DFT results

Within HSE06 on r2SCAN geometries, an H atom (of a hydroxyl; nearest O at 0.972 and 2.23 Å; its O has Ga at 1.88 Å (which has 4 O), Ga at 2.04 Å (3 O)) at interstitial H (charge -1; as a hydroxyl; nearest metals Ga at 2.4 Å, Ga at 2.5 Å, In at 3.1 Å, Ga at 3.3 Å and Ga at 3.3 Å) in amorphous 1:2:1 indium-gallium-zinc oxide (remark: such values missed their lab check, which had only other elements; a learned potential made the glass; metals trap two of the electrons, and in HSE06 such forms are almost never as stable as charge +1; includes a lasting rearrangement of the glass) is found to have a ²H QCC (C_Q) of 0.283 MHz and an EFG tensor asymmetry of 0.03.